Computed values

crystal; space group; functional; result
Sm₃Os₄Ge₁₃; Pm-3n; DFT-r2SCAN; "Sm 5d PDOS per atom integrated over occupied states 2.2; barycentre of the filled part of the Sm 5d band referenced to the Fermi energy -3.11 eV; Os 5d PDOS per atom integrated over occupied states 7.2; barycentre of the filled part of the Os 5d band referenced to the Fermi energy -2.77 eV; Ge 4s PDOS per atom integrated over occupied states 1.5; barycentre of the filled part of the Ge 4s band referenced to the Fermi energy -8.51 eV"
C₁₀H₆N₈; P2₁/c; r2SCAN+rVV10; "C 2p PDOS per atom integrated over occupied states 2.4; normalized first moment of the occupied C 2p projected density of states about the VBM -5.83 eV; H 1s PDOS per atom integrated over occupied states 0.7; normalized first moment of the occupied H 1s projected density of states about the VBM -6.43 eV; N 2p PDOS per atom integrated over occupied states 3.2; normalized first moment of the occupied N 2p projected density of states about the VBM -4.35 eV"
HfCoPdAl; F-43m; DFT-r2SCAN; "Hf 5d PDOS per atom integrated over occupied states 3.1; barycentre of the filled part of the Hf 5d band referenced to the Fermi energy -2.93 eV; Co 3d PDOS per atom integrated over occupied states 7.8; barycentre of the filled part of the Co 3d band referenced to the Fermi energy -2.38 eV; Pd 4d PDOS per atom integrated over occupied states 9.2; barycentre of the filled part of the Pd 4d band referenced to the Fermi energy -4.33 eV"
SrCa₃Cu₂; C2/m; DFT-r2SCAN; "Cu 3d PDOS per atom integrated over occupied states 9.9; barycentre of the filled part of the Cu 3d band referenced to the Fermi energy -3.06 eV"
Ba₃HfRu₂O₉; P6₃/mmc; DFT-r2SCAN; "O 2p PDOS per atom integrated over occupied states 5.0; barycentre of the filled part of the O 2p band referenced to the Fermi energy -3.96 eV"
Rb₂TlZnCl₅; I4/mcm; r2SCAN+rVV10; "Rb 4p PDOS per atom integrated over occupied states 6.0; normalized first moment of the occupied Rb 4p projected density of states about the VBM -8.89 eV; Tl 6s PDOS per atom integrated over occupied states 2.0; normalized first moment of the occupied Tl 6s projected density of states about the VBM -3.16 eV; Tl 6p PDOS per atom integrated over occupied states 0.7; Zn 3d PDOS per atom integrated over occupied states 10"
BiRe₂O₆; C2/c; DFT-r2SCAN; "Bi 6s PDOS per atom integrated over occupied states 1.7; barycentre of the filled part of the Bi 6s band referenced to the Fermi energy -10.15 eV; Bi 6p PDOS per atom integrated over occupied states 1.3; barycentre of the filled part of the Bi 6p band referenced to the Fermi energy -5.58 eV; Re 5d PDOS per atom integrated over occupied states 4.5; barycentre of the filled part of the Re 5d band referenced to the Fermi energy -5.07 eV"
La₃Rh₄Ge₄; Immm; DFT-r2SCAN; "La 5d PDOS per atom integrated over occupied states 2.0; barycentre of the filled part of the La 5d band referenced to the Fermi energy -2.57 eV; La 4f PDOS per atom integrated over occupied states 0.2; barycentre of the filled part of the La 4f band referenced to the Fermi energy -1.73 eV; Rh 4d PDOS per atom integrated over occupied states 8.4; barycentre of the filled part of the Rh 4d band referenced to the Fermi energy -2.61 eV"
Bi5Sb2O12; C2/m; DFT-r2SCAN; "Bi 6s PDOS per atom integrated over occupied states 1.8; barycentre of the filled part of the Bi 6s band referenced to the Fermi energy -11.07 eV; Bi 6p PDOS per atom integrated over occupied states 1.3; barycentre of the filled part of the Bi 6p band referenced to the Fermi energy -6.20 eV; Sb 5s PDOS per atom integrated over occupied states 0.9; barycentre of the filled part of the Sb 5s band referenced to the Fermi energy -10.71 eV"
RbTl₂F₃; Pmc2₁; r2SCAN+rVV10; "Rb 4p PDOS per atom integrated over occupied states 5.9; normalized first moment of the occupied Rb 4p projected density of states about the VBM -8.86 eV; Tl 6s PDOS per atom integrated over occupied states 1.7; normalized first moment of the occupied Tl 6s projected density of states about the VBM -2.91 eV; Tl 6p PDOS per atom integrated over occupied states 0.7; normalized first moment of the occupied Tl 6p projected density of states about the VBM -2.98 eV"
C₈H₂₀Cl₃NPd; C2/m; r2SCAN+rVV10; "C 2p PDOS per atom integrated over occupied states 3.1; normalized first moment of the occupied C 2p projected density of states about the VBM -4.83 eV; Cl 3p PDOS per atom integrated over occupied states 5.5; normalized first moment of the occupied Cl 3p projected density of states about the VBM -2.23 eV"
Ba₃AuSn₃; C2/m; DFT-r2SCAN; "Ba 5p PDOS per atom integrated over occupied states 6.0; barycentre of the filled part of the Ba 5p band referenced to the Fermi energy -13.89 eV; Au 5d PDOS per atom integrated over occupied states 9.8; barycentre of the filled part of the Au 5d band referenced to the Fermi energy -4.28 eV; Sn 5s PDOS per atom integrated over occupied states 1.6; barycentre of the filled part of the Sn 5s band referenced to the Fermi energy -6.95 eV"
Ca₂Au₄Ga₃Al; P-4m2; DFT-r2SCAN; "Al 3p PDOS per atom integrated over occupied states 2.4; barycentre of the filled part of the Al 3p band referenced to the Fermi energy -3.36 eV"
PaMoO₅; C2/c; DFT-r2SCAN; "O 2p PDOS per atom integrated over occupied states 4.7; normalized first moment of the occupied O 2p projected density of states about the VBM -4.58 eV"
CrBe₂ Laves phase; -; DFT-r2SCAN; "Cr 3d PDOS per atom integrated over occupied states 4.9; normalized first moment of the occupied Cr 3d projected density of states about the VBM -2.04 eV"
VPt₆Zn; P4/mmm; DFT-r2SCAN; "V 3d PDOS per atom integrated over occupied states 3.7; barycentre of the filled part of the V 3d band referenced to the Fermi energy -2.39 eV; Pt 5d PDOS per atom integrated over occupied states 9.0; barycentre of the filled part of the Pt 5d band referenced to the Fermi energy -3.67 eV; Zn 3d PDOS per atom integrated over occupied states 10; barycentre of the filled part of the Zn 3d band referenced to the Fermi energy -7.21 eV"
Rb2NaYbBr6; Fm-3m; r2SCAN+rVV10; "Rb 4p PDOS per atom integrated over occupied states 6.0; normalized first moment of the occupied Rb 4p projected density of states about the VBM -9.48 eV; Yb 5d PDOS per atom integrated over occupied states 2.0; Yb 4f PDOS per atom integrated over occupied states 13.2; normalized first moment of the occupied Yb 4f projected density of states about the VBM -1.68 eV; Br 4p PDOS per atom integrated over occupied states 5.5"
Au₆ZnGa₂; C2/m; DFT-r2SCAN; "Ga 4p PDOS per atom integrated over occupied states 2.3; barycentre of the filled part of the Ga 4p band referenced to the Fermi energy -3.93 eV"
TaNbP₂; Imm2; DFT-r2SCAN; "Ta 5d PDOS per atom integrated over occupied states 4.1; barycentre of the filled part of the Ta 5d band referenced to the Fermi energy -3.08 eV; Nb 4d PDOS per atom integrated over occupied states 4.4; barycentre of the filled part of the Nb 4d band referenced to the Fermi energy -2.94 eV; P 3p PDOS per atom integrated over occupied states 3.6; barycentre of the filled part of the P 3p band referenced to the Fermi energy -4.14 eV"
Y2ScAgC; P4/mmm; DFT-r2SCAN; "Y 4d PDOS per atom integrated over occupied states 2.0; barycentre of the filled part of the Y 4d band referenced to the Fermi energy -1.81 eV; Sc 3d PDOS per atom integrated over occupied states 1.7; barycentre of the filled part of the Sc 3d band referenced to the Fermi energy -1.61 eV; Ag 4d PDOS per atom integrated over occupied states 9.7; barycentre of the filled part of the Ag 4d band referenced to the Fermi energy -4.63 eV"
Sr3Fe2RuO9; P4/mmm; r2SCAN+U; "Fe 3d PDOS per atom integrated over occupied states 5.7; barycentre of the filled part of the Fe 3d band referenced to the Fermi energy -5.80 eV; Ru 4d PDOS per atom integrated over occupied states 5.6; barycentre of the filled part of the Ru 4d band referenced to the Fermi energy -4.81 eV; O 2p PDOS per atom integrated over occupied states 5.1; barycentre of the filled part of the O 2p band referenced to the Fermi energy -2.94 eV"
LaScAu2Ga2; P-3m1; DFT-r2SCAN; "Au 5d PDOS per atom integrated over occupied states 9.5; barycentre of the filled part of the Au 5d band referenced to the Fermi energy -5.22 eV; Ga 4s PDOS per atom integrated over occupied states 1.3; barycentre of the filled part of the Ga 4s band referenced to the Fermi energy -6.63 eV; Ga 4p PDOS per atom integrated over occupied states 2.6; barycentre of the filled part of the Ga 4p band referenced to the Fermi energy -2.54 eV"
Rh₂CuSb; I4/mmm; DFT-r2SCAN; "Rh 4d PDOS per atom integrated over occupied states 8.6; barycentre of the filled part of the Rh 4d band referenced to the Fermi energy -2.76 eV; Cu 3d PDOS per atom integrated over occupied states 9.8; barycentre of the filled part of the Cu 3d band referenced to the Fermi energy -2.75 eV; Sb 5s PDOS per atom integrated over occupied states 1.5; barycentre of the filled part of the Sb 5s band referenced to the Fermi energy -11.13 eV"
MnSbSe₂; P2₁/m; r2SCAN+rVV10; "Se 4p PDOS per atom integrated over occupied states 4.6; barycentre of the filled part of the Se 4p band referenced to the Fermi energy -3.33 eV"
GeVO₂; C2/m; r2SCAN+U; "O 2p PDOS per atom integrated over occupied states 5.0; barycentre of the filled part of the O 2p band referenced to the Fermi energy -5.05 eV"
TlGaMo2O8; P-3m1; DFT-r2SCAN; "Tl 6s PDOS per atom integrated over occupied states 1.9; normalized first moment of the occupied Tl 6s projected density of states about the VBM -1.62 eV; Tl 6p PDOS per atom integrated over occupied states 0.4; normalized first moment of the occupied Tl 6p projected density of states about the VBM -2.32 eV; Ga 4s PDOS per atom integrated over occupied states 0.4; normalized first moment of the occupied Ga 4s projected density of states about the VBM -6.34 eV"
C₂H₁₂FFeN₆O₈S₂; C2/c; r2SCAN+rVV10; "F 2p PDOS per atom integrated over occupied states 5.7; normalized first moment of the occupied F 2p projected density of states about the VBM -4.38 eV"
SrMg₃Sn₂; C2/m; DFT-r2SCAN; "Sn 5s PDOS per atom integrated over occupied states 1.7; barycentre of the filled part of the Sn 5s band referenced to the Fermi energy -7.33 eV; Sn 5p PDOS per atom integrated over occupied states 4.3; barycentre of the filled part of the Sn 5p band referenced to the Fermi energy -2.02 eV"
La₂SeSF₂; P4mm; DFT-r2SCAN; "La 5d PDOS per atom integrated over occupied states 1.4; normalized first moment of the occupied La 5d projected density of states about the VBM -3.35 eV; La 4f PDOS per atom integrated over occupied states 0.2; normalized first moment of the occupied La 4f projected density of states about the VBM -2.09 eV; Se 4p PDOS per atom integrated over occupied states 4.5; normalized first moment of the occupied Se 4p projected density of states about the VBM -1.39 eV"
SrMnSbF; P4/nmm; DFT-r2SCAN; "F 2p PDOS per atom integrated over occupied states 5.8; normalized first moment of the occupied F 2p projected density of states about the VBM -6.34 eV"
BaScOsO₆; P312; DFT-r2SCAN; "O 2p PDOS per atom integrated over occupied states 4.9; barycentre of the filled part of the O 2p band referenced to the Fermi energy -3.69 eV"
Au₅Zn₅Ga₂; P-1; DFT-r2SCAN; "Ga 4p PDOS per atom integrated over occupied states 2.8; barycentre of the filled part of the Ga 4p band referenced to the Fermi energy -3.74 eV"